Rb3Sr2UTe6 (C2/m, no. 12)
functional: r²SCAN+rVV10
volume: 39.9 Å^3/atom

Ni2CrV3(PO4)6 (P1, no. 1)
functional: r²SCAN+U
single-crystal elastic constant C11: 219 GPa
single-crystal elastic constant C12: 111 GPa
single-crystal elastic constant C13: 113 GPa
single-crystal elastic constant C22: 239 GPa
single-crystal elastic constant C23: 118 GPa
single-crystal elastic constant C33: 244 GPa

VCoGe (F-43m)
functional: DFT (r2SCAN)
energy offset between the first and second valence bands: 0.00 eV

HfZrSb (I4/mmm, no. 139)
functional: DFT (r2SCAN)
absorption cross section per unit volume of a small sphere in water from 400 to 700 nm: 18 μm²/μm³
absorption cross section per unit volume of a small sphere in water from 700 to 1350 nm: 5.5 μm²/μm³

Ta3VCr8 (P3m1)
functional: DFT (r2SCAN)
(ρλ)_max (worst transport axis): 15.0 ×10⁻¹⁶ Ω m²

cubic Cu3B7O13Br
functional: DFT (r2SCAN)
spacing between the uppermost valence band and the next one of like spin: 0.00 eV

CaAgF6 (P-1, no. 2)
functional: DFT (r2SCAN)
average Ag Bader charge: 1.80 e
average Ca Bader charge: 1.73 e
average F Bader charge: -0.59 e

TbNi4Si (Cmmm, no. 65)
functional: DFT (r2SCAN)
average Bader volume of Tb: 15.3 Å^3
average Bader volume of Ni: 12.8 Å^3
average Bader volume of Si: 13.2 Å^3

Na3MnSc2Se6 (C2/m, no. 12)
functional: DFT (r2SCAN)
magnetization M: 0.33 Bohr magnetons per atom

C6H11N7O4 (P-1, no. 2)
functional: r²SCAN+SOC
spin splitting of the valence band: 0.00 meV
valence-band spin-splitting strength α_v: 0.00 eV Å
SOC-induced conduction-band spin splitting: 0.00 meV
conduction-band spin-splitting coefficient α: 0.00 eV Å

N2S3Cl2 (P21)
functional: r²SCAN+rVV10
energy offset between the first and second valence bands: 0.09 eV

BaSrMgNbO6 (F-43m, no. 216)
functional: DFT (r2SCAN)
absorption cross section per unit volume of a small sphere in water from 400 to 700 nm: 0.60 μm²/μm³
absorption cross section per unit volume of a small sphere in water from 700 to 1350 nm: 11 μm²/μm³